Computed values

- YHfGe (space group P4/nmm), zirconium substitutional on hafnium, 1 in 8: DFT (PBEsol) substitutional energy -0.17 eV
- MgCdZn2O4 (space group P-42m), Al substituting for Mg, 1 in 4: PBEsol+D3 (remark: doubtful) substitutional energy -0.86 eV